{"formula": "Ni7O8", "sg": "#225", "case": "transition: Néel", "xc": "HSE06 fit to orders, Monte Carlo", "Néel temperature by the fit to orders in HSE06 [K]": 285}
{"formula": "CuBeO2", "sg": "P42/mmc", "case": "transition: Néel", "xc": "HSE06 fit to orders, Monte Carlo", "Néel temperature by the fit to orders in HSE06 [K]": 29}
{"formula": "α-manganese telluride", "sg": "#194", "case": "transition: Néel", "observed": "Néel temperature = 307 K (NiAs (B8_1) type, from susceptibility maximum, resistivity and specific heat anomalies)", "xc": "HSE06 fit to orders, Monte Carlo", "Néel temperature by the fit to orders in HSE06 [K]": 392}
{"formula": "cobalt metaborate", "sg": "#15", "case": "transition: Néel", "xc": "HSE06 fit to orders, Monte Carlo", "Néel temperature by the fit to orders in HSE06 [K]": 27}
{"formula": "TcFe2O5", "sg": "#15", "xc": "HSE06 fit to orders, Monte Carlo", "remark": "classical, and 834 K with the quantum factor", "Néel temperature by the fit to orders in HSE06 [K]": 556}
{"formula": "Mo2Mg6O9", "sg": "#162", "case": "transition: Néel", "xc": "HSE06 fit to orders, Monte Carlo", "Néel temperature by the fit to orders in HSE06 [K]": 780}
{"formula": "MoFeLaSrO6", "sg": "#4", "xc": "HSE06 fit to orders, Monte Carlo", "remark": "classical, and 578 K with the quantum factor", "Néel temperature by the fit to orders in HSE06 [K]": 355}
{"formula": "RhF2", "sg": "#14", "xc": "HSE06 fit to orders, Monte Carlo", "remark": "classical, and 35 K with the quantum factor", "Néel temperature by the fit to orders in HSE06 [K]": 12}